Computed values

Q: What does r2SCAN+rVV10 give for initially bare tetragonal SrTiO3(001), TiO2-ended, after adsorbing 0.8 HF per nm² (1.21 nm² cell) (remark: from a provisional projection)?
A: The mean ICOHP of the intact back bonds to O before the modification (surface Ti bonded to 1 F of the added atoms) is -4.84 eV and the mean ICOHP of the intact back bonds to O after the modification (surface Ti bonded to 1 F of the added atoms) is -3.85 eV.